crystal; case; functional; remark; vertical -1→-2 transition level above the VBM of monoclinic HfO2 [eV]; E_rel (q: -1 → -2, after the vertical transition) [eV]; vertical -2→-1 transition level above the VBM of monoclinic HfO2 [eV]; E_rel (q: -2 → -1, after the vertical transition) [eV]; configuration coordinate displacement ΔQ for the -1/-2 transition [amu^½ Å]
Mg on Hf's site near the interface of monoclinic HfO2(001) on amorphous SiO2; in monoclinic HfO2, 1.2 Å from interface 2, at a 7-O coordinated site; DFT-HSE06; "one site in one model; this method missed its lab check"; 3.52; 1.76; 0.41; 1.35; 3.9